First-principles data

Crystal & System & Functional & Remark & Bond length of the newly formed O–H bond in the product state [Å] \\
\hline
OH-covered amorphous SiO$_2$ (4.1 nm⁻²) & etch step (*O)SiF3 + HF(g) + H2O(g) → *OH + H2O(g) + SiF4(g) (HF breaking the last Si-O back bond, with H2O as the proton's relay; once the site has reacted with 2 HF), initial first coordination shell of one Si: F at 1.56, 1.57, 1.57 Å and O at 1.60 Å, in-plane cell area 1.45 nm² & r2SCAN+rVV10 & one patch of a glass that a learned potential made; one site of one small amorphous model; the surface is metastable, as it has a lower form & 0.97 \\